Q: What does r2SCAN meta-GGA give for an O vacancy with added NH near the interface of SiO2 on relaxed Si0.25Ge0.75(001) (0.0 Å deep in a-SiO2, measured from interface 1) (remark: one site in one model; a metastable level in HSE06; the passivant doesn't stay bonded at the defect; its rebonding leaves an atom further out short of a bond; the same calculation in HSE06 missed its lab check)?
A: The thermodynamic charge-state transition energy (-1/-2) from the valence band top of Si0.25Ge0.75 is 0.23 eV.